Simulation summary

Al5N3PAs in C222, #21 | hybrid DFT (HSE06) | relative energy vs. Imm2 ordering -0.474 meV/atom
ZrTiAs2Se2 in C2/m | LDA (VWN) (remark: doubtful: it includes the strain energy of another functional's geometry) | relative energy vs. Imm2 ordering 0.842 meV/atom
ordered PbSe0.75Te0.25 in Pmmm, #47 | DFT-LDA (remark: doubtful: it includes the strain energy of another functional's geometry) | relative energy vs. Imm2 ordering -4.535 meV/atom
RbKMg2BiSb in Pmm2 | hybrid DFT (HSE06) (remark: doubtful: it includes the strain energy of another functional's geometry) | relative energy vs. Imm2 ordering 0.878 meV/atom
LaYAl2O6 in Pmma, #51, 33% unlike-species pairs, Pmma ordering | DFT (PBEsol) | relative energy vs. Imm2 ordering 1.413 meV/atom
Cu2SiSe3 in Cm, Cm order with 56% unlike pairs | PET-OMAD-S (machine-learned potential) | relative energy vs. Imm2 ordering 0.000 meV/atom
Sn3SSeTe in C2, #5, 71% unlike-species pairs, C2 ordering | hybrid DFT (HSE06) (remark: doubtful: it includes the strain energy of another functional's geometry) | relative energy vs. Imm2 ordering -2.924 meV/atom
Li2SnTe3 in Cm, #8, Cm site ordering | hybrid DFT (HSE06) | relative energy vs. Imm2 ordering 84.74 meV/atom
Ti4MoGeSi2 in Cmmm, #65 | hybrid DFT (HSE06) (remark: doubtful: it includes the strain energy of another functional's geometry) | relative energy vs. Imm2 ordering -68.93 meV/atom
CsRbNa2SeS in Pmm2 | DFT (r2SCAN) | relative energy vs. Imm2 ordering 2.204 meV/atom
Ge2SnSSe2 in C2, #5, 56% unlike-species pairs, C2 ordering | optB86b-vdW (remark: doubtful: it includes the strain energy of another functional's geometry) | relative energy vs. Imm2 ordering -4.169 meV/atom
YSc2In2N5 in C2/c, #15 | DFT (PBEsol) | relative energy vs. Imm2 ordering -1.670 meV/atom